Calculated properties

TiAuAl (space group F-43m) by r2SCAN -> longitudinal speed of sound in a polycrystal 5.133 km/s, transverse speed of sound in a polycrystal 2.759 km/s, elastic Debye temperature 346.0 K